## Sr3AuGa3Ge2 (No. 189)
r²SCAN results
quadrupole coupling size (Au): 73.2 MHz
highest NQR line (Au): 36.6 MHz